r2SCAN meta-GGA predicts that the tetragonal (P42/nmc) phase of Hf0.5Zr0.5O2 doped with Zn on 3.12% of cation sites, with 1.56% of the O sites vacant for charge compensation (εxx = εyy = -2% referred to the polar phase's (001) plane, this phase's own lowest-energy orientation, one SQS realization, Zr16Hf15ZnO63) (remark: the same calculation in r2SCAN+rVV10 missed its lab check; the tetragonal cell is distorted, and is tetragonal only on average; functionals disagree widely) has a mean static dielectric constant at fixed strain of 26.1, a static εzz at fixed strain (z along both the film normal and the fourfold axis) of 19.1, a smallest principal component of the clamped static dielectric tensor of 19.0, a second-largest principal static permittivity at constant strain of 29.5 and a largest principal low-frequency dielectric constant, clamped (fixed strain) of 29.7. r2SCAN+rVV10 gives wurtzite AlN with B on 8.33% of the cation sites ((0001) film at +2% biaxial strain, one quasi-random Al44B4N48 cell, uniform polarization reversal through the layered hexagonal structure) a c-axis spontaneous polarization, half the polarization change on switching of 129.7 μC/cm2, an average anion displacement relative to the cations of 1.098 Å and an effective charge per anion over the polarisation reversal path of -3.02 e. RPBE//rev-vdW-DF2 predicts that C6H6 adlayer on the Ru/Si-terminated RuSi(110) surface (CsCl structure) (cell cross-section 1.7 nm^2) (remark: not checked against measurements; at best metastable in rev-vdW-DF2; a forced packing, past saturation) has a coverage-averaged adsorption energy at 2.9/nm², per adsorbate, negative when stable of 1.90 eV. HSE06 on r2SCAN geometries predicts that an O atom (bonded to 3 In; 2.68 Å from the defect) at an O vacancy holding one H (charge +1; as H on metal; the missing O was bonded to 3 In and 1 Ga; nearest metals Ga at 1.9 Å, In at 2.5 Å, In at 2.5 Å, In at 2.6 Å and Ga at 3.3 Å) in a-InGaZnO4 (low density, 5.53 g/cc) (remark: such values missed their lab check; a learned potential made the glass) has a ¹⁷O C_Q of 3.38 MHz.